First-principles data

- Ga2Al6As5Sb3 [Cm], neutral Sb-on-As antisite (site 3 of 5), 48-atom cell: r2SCAN mean outward displacement of first-shell atoms from the defect site 0.146 angstrom, maximum host-atom displacement 0.179 angstrom
- rhombohedral Pd2Sn4Sb [No. 166], neutral Sn-on-Sb antisite (Sn(Sb)), supercell size: 28 atoms: r2SCAN mean outward displacement of first-shell atoms from the defect site -0.018 angstrom, maximum host-atom displacement 0.086 angstrom
- orthorhombic ScNbB3 [No. 63], neutral vacant B site (Va(B)) (site 1 of 3), supercell size: 50 atoms: r2SCAN mean outward displacement of first-shell atoms from the defect site 0.182 angstrom, maximum host-atom displacement 0.210 angstrom
- monoclinic ordered In0.2Ga0.4Al0.4P [No. 8], neutral vacant P site (Va(P)) (next to 1 Al, 2 Ga and 1 In), supercell size: 30 atoms: r2SCAN mean outward displacement of first-shell atoms from the defect site -0.185 angstrom, maximum host-atom displacement 0.746 angstrom
- MgAl2Se4 [I-4], neutral Al vacancy (site 1 of 2), 35-atom cell: r2SCAN mean outward displacement of first-shell atoms from the defect site -0.281 angstrom, maximum host-atom displacement 1.133 angstrom
- trigonal CaZnGe [No. 157], neutral vacant Zn site (Va(Zn)), supercell size: 27 atoms: r2SCAN mean outward displacement of first-shell atoms from the defect site 0.001 angstrom, maximum host-atom displacement 0.160 angstrom
- tetragonal MgGa6Al [No. 123], neutral vacant Mg site (Va(Mg)), supercell size: 32 atoms: r2SCAN mean outward displacement of first-shell atoms from the defect site -0.098 angstrom, maximum host-atom displacement 0.100 angstrom
- monoclinic Nb6Mo5Al [No. 12], neutral vacant Mo site (Va(Mo)) (site 2 of 3), supercell size: 24 atoms: r2SCAN mean outward displacement of first-shell atoms from the defect site -0.038 angstrom, maximum host-atom displacement 0.052 angstrom
- monoclinic ordered InP0.75As0.25 [No. 6], neutral vacant P site (Va(P)) (site 1 of 6), supercell size: 32 atoms: r2SCAN mean outward displacement of first-shell atoms from the defect site -0.141 angstrom, maximum host-atom displacement 0.580 angstrom
- cubic ZrAuCu4 [No. 216], neutral vacant Zr site (Va(Zr)), supercell size: 24 atoms: r2SCAN mean outward displacement of first-shell atoms from the defect site -0.011 angstrom, maximum host-atom displacement 0.031 angstrom
- InGa3Te2Se2 [P3m1], neutral Ga-on-Te antisite (site 1 of 4), 48-atom cell: r²SCAN+D3(BJ) mean outward displacement of first-shell atoms from the defect site -0.018 angstrom, maximum host-atom displacement 0.110 angstrom
- orthorhombic ordered Mg0.75Cd0.125Zn0.125O [No. 65], neutral vacant O site (Va(O)) (next to 5 Mg and 1 Zn), supercell size: 32 atoms: r2SCAN mean outward displacement of first-shell atoms from the defect site -0.039 angstrom, maximum host-atom displacement 0.568 angstrom
- MoOBr4 [I4], neutral O vacancy, 30-atom cell: r²SCAN+rVV10 mean outward displacement of first-shell atoms from the defect site 0.641 angstrom, maximum host-atom displacement 0.641 angstrom
- hexagonal MgZr4InC2 [No. 187], neutral vacant In site (Va(In)), supercell size: 32 atoms: r2SCAN mean outward displacement of first-shell atoms from the defect site 0.001 angstrom, maximum host-atom displacement 0.033 angstrom
- MgSn3Zn2O6 [Pmm2], neutral Sn vacancy (site 1 of 2), 24-atom cell: HSE06+D3 mean outward displacement of first-shell atoms from the defect site 0.332 angstrom, maximum host-atom displacement 0.680 angstrom
- trigonal CsK2ScP2O8 [No. 164], neutral vacant P site (Va(P)), supercell size: 28 atoms: r2SCAN (remark: doubtful: the cell's symmetry or starting geometry may have kept it from a lower structure) mean outward displacement of first-shell atoms from the defect site -0.064 angstrom, maximum host-atom displacement 0.777 angstrom
- rhombohedral La2FeZnO6 [No. 148], neutral Fe-on-La antisite (Fe(La)), supercell size: 40 atoms: r2SCAN mean outward displacement of first-shell atoms from the defect site -0.082 angstrom, maximum host-atom displacement 0.486 angstrom
- Zr4AuSnC2 [P-6m2], neutral Zr vacancy (site 2 of 2), 32-atom cell: r2SCAN mean outward displacement of first-shell atoms from the defect site 0.113 angstrom, maximum host-atom displacement 0.180 angstrom
- cubic MgMoFe4 [No. 216], neutral vacant Mg site (Va(Mg)), supercell size: 24 atoms: r2SCAN (remark: doubtful) mean outward displacement of first-shell atoms from the defect site -0.036 angstrom, maximum host-atom displacement 0.071 angstrom
- tetragonal LaRu2Ga2B [No. 123], neutral Ga-on-B antisite (Ga(B)), supercell size: 24 atoms: r2SCAN mean outward displacement of first-shell atoms from the defect site 0.146 angstrom, maximum host-atom displacement 0.429 angstrom
- rhombohedral Na3LuCl6 [No. 146], neutral vacant Cl site (Va(Cl)) (site 1 of 2), supercell size: 30 atoms: r2SCAN mean outward displacement of first-shell atoms from the defect site -0.060 angstrom, maximum host-atom displacement 0.206 angstrom
- trigonal ordered Sc0.5In0.125Ga0.375N [No. 156], neutral vacant N site (Va(N)) (site 3 of 8), supercell size: 48 atoms: r2SCAN mean outward displacement of first-shell atoms from the defect site 0.029 angstrom, maximum host-atom displacement 0.044 angstrom
- trigonal Zr3S4Te2 [No. 156], neutral vacant Zr site (Va(Zr)) (site 2 of 3), supercell size: 36 atoms: r²SCAN+D3(BJ) (remark: doubtful: the cell, or its vacuum, may be too small for this result) mean outward displacement of first-shell atoms from the defect site -0.060 angstrom, maximum host-atom displacement 0.419 angstrom
- monoclinic magnesium niobate [No. 14], neutral vacant O site (Va(O)) (site 3 of 3), supercell size: 36 atoms: r2SCAN mean outward displacement of first-shell atoms from the defect site 0.313 angstrom, maximum host-atom displacement 0.473 angstrom